Crystal  Symmetry  Functional  Bulk modulus [GPa]
GeSi2O6  C2, no. 5  DFT-r2SCAN  41
Cu2Sc2O5  Pna21  r2SCAN+U  156
Li2TeO4  R-3c, no. 167  DFT-r2SCAN  89
WRe  Amm2  DFT-r2SCAN  349
RuPt2Au2  R-3m  DFT-r2SCAN  212
Ba5Sr2O9  I4/mmm, no. 139  DFT-r2SCAN  78
Cd4Pd5Mn  P4/mmm, no. 123  DFT-r2SCAN  130
Gd3SiO5N  Cmc2_1, no. 36  DFT-r2SCAN  144
GaNiCe  Pnma, no. 62  DFT-r2SCAN  68
InNi5Ca  R-3m, no. 166  DFT-r2SCAN  128
ScCo  Pm-3m  DFT-r2SCAN  101
TaMo2Ga2B4  P42/mmc  DFT-r2SCAN  250
ordered Zr0.75Ti0.25C  R-3m, no. 166  DFT-r2SCAN  235
In3Ni  P4/nmm, no. 129  DFT-r2SCAN  72
MgNiIr5CdB2  P2/m  DFT-r2SCAN  230
CuNa2SbS4  I-4, no. 82  DFT-r2SCAN  32
SnAgYb  P-6m2, no. 187  DFT-r2SCAN  62
PtRu3Ti4  Pmmm, no. 47  DFT-r2SCAN  222
SnZr4C3  P6_3/mmc, no. 194  DFT-PBEsol  174
BiNb3  P4/nmm, no. 129  DFT-r2SCAN  63
Pt3ScBa  P-3m1, no. 164  r2SCAN+rVV10  105
Ca4SiTe2  I-42d  r2SCAN+rVV10  41
TiCoGe  F-43m  DFT-r2SCAN  159
CoBe12  I4/mmm  DFT-r2SCAN  132
Be3Cu2O5  I-4m2, no. 119  r2SCAN+U  200
ordered CdIn0.5Ga0.5GeN3  I-42d, no. 122  DFT-r2SCAN  165
Er3Zn4Si4  Immm  DFT-r2SCAN  99
ZnAl2GeAs4  P-42m  DFT-r2SCAN  72
WNb5Ca4CsO20  P-1, no. 2  DFT-r2SCAN  52
BeCu2GeS4  I-42m, no. 121  DFT-r2SCAN  89
TmLu3Al8  P3m1  DFT-r2SCAN  90
AlRhO3  P63/mmc  DFT-r2SCAN  246